Computed values

LAK ΔSCF on r²SCAN geometries predicts that an O atom (neighbours Zn at 1.97 Å (which has 4 O), Zn at 2.06 Å (5 O), In at 2.17 Å (6 O), Zn at 2.41 Å (4 O); 2.59 Å from the defect) at an O vacancy with one H 2.6 Å away (charge -1; as H on metal; the missing O was bonded to 2 In and 1 Zn; the metals nearest to the vacant site are Zn at 1.7 Å, In at 1.7 Å, In at 1.9 Å, In at 3.2 Å and Zn at 3.7 Å) in amorphous In-Zn oxide (In:Zn = 1:2) (remark: not checked against measurements; a learned potential made the glass; metals trap two of the electrons, and in HSE06 such forms are almost never as stable as charge +1; without the cell's charged background, about 0.2 eV higher per unit of positive charge) has a core-level O 1s binding-energy shift (relative to its element's mean in the defect-free film) of -0.69 eV.
r2SCAN meta-GGA gives an oxygen-site vacancy neighboring substitutional beryllium on the gallium site (V_O–Be_Ga) in monoclinic gallium oxide (energetically preferred configuration in each charge state) (remark: not checked against measurements) a relaxation volume (charge +1, Fermi level at the valence band top) of -5.0 Å³, a relaxation volume (charge +1, Fermi level at the conduction band bottom) of 2.2 Å³, a slope of the formation energy with tensile biaxial strain in the (001) plane (charge +1, Fermi level at the valence band top) of 164 meV/% and a slope of the formation energy with tensile strain under uniaxial stress along [100] (charge +1, Fermi level at the valence band top) of 75 meV/%.
r²SCAN with HSE06 band edges + a polaron self-interaction correction predicts that Sn on Nb's site in ferroelectric LiNbO3 (R3c) (remark: a charge may not be stable; the host's gap is unsure; the carriers probably lie mostly on the host's atoms; this method missed its lab check) has a transition level above valence band (+1/0) of 1.13 eV and a transition level below conduction band (+1/0) of 3.90 eV.
r²SCAN+rVV10 gives a single helium atom on a suspended single-layer 1H-MoTe2 membrane with one tellurium atom missing from its upper side (at the TS for diffusion through the layer) a harmonic wavenumber of the guest with the sheet held still (highest mode) of 677 cm-1, a harmonic wavenumber of the guest with the sheet held still (2nd highest mode) of 605 cm-1 and an imaginary wavenumber along the path with the sheet held still of 397 cm-1.